Calculated properties

formula; space group; case; method; calculated max. energy gap near EF [eV]; calculated highest occupied to lowest unoccupied eigenvalue gap [eV]
MgAl2Se4; P-42m; S substituting for Se, 1 in 16; HSE12; 3.383; 3.383
cubic tungsten dinitride; Fd-3m; -; HSE06; 1.386; 1.386